Task: estimate the r2SCAN+rVV10 shifted to the HSE06 gap result for CsRbS (P4/nmm).
Answer: refractive index at 589 nm (across c) 1.91 and refractive index at 589 nm (along c) 1.92

Q: What does r2SCAN+rVV10 give for CsSbS6 (P21/c)?
A: The hole mass (at 6° from the normal to the ab plane) is 2.1 m_e, the hole mass (along b) is 3.9 m_e and the hole mass (at 6° from a) is 5.0 m_e.

Task: estimate the GW (G0W0@r2SCAN) result for BaGe₃O₉Sn (P6̄c2).
Answer: calculated least direct gap 6.02 eV, quasiparticle weight at valence top 0.78, quasiparticle weight at conduction bottom 0.85, calculated band gap with spin-orbit coupling 5.87 eV and calculated least direct gap with spin-orbit coupling 6.02 eV

Q: What does r2SCAN+rVV10 give for C6H10O3N2·H2O (P1)?
A: The mean Bader charge (C) is 0.72 e, the mean Bader charge (H) is 0.27 e, the mean Bader charge (O) is -1.25 e and the mean Bader charge (N) is -1.32 e.

Task: estimate the DFT (r2SCAN) result for 3C-BaO₃Os.
Answer: colour CIELAB (L*) 53, colour CIELAB (a*) 14, colour CIELAB (b*) 24 and colour CIELAB (C*) 28

Task: estimate the r2SCAN+U result for maricite-type MnNaO₄P.
Answer: elastic constant (C11) 173 GPa, elastic constant (C12) 58.7 GPa, elastic constant (C13) 71.4 GPa, elastic constant (C22) 156 GPa, elastic constant (C23) 51.6 GPa and elastic constant (C33) 155 GPa

Task: estimate the DFT (r2SCAN) result for Y5CoAg4 (P4/mmm).
Answer: bulk modulus 72 GPa

Task: estimate the DFT (r2SCAN) result for CaCoGa₂Zn (P4/mmm).
Answer: quadrupole coupling size (Co) 16.7 MHz, highest NQR line (Co) 3.58 MHz, field gradient Vzz (Zn) -10.9 ×10²¹ V/m², field gradient's asymmetry (Zn) 0.00, quadrupole coupling size (Zn) 32.2 MHz and highest NQR line (Zn) 9.65 MHz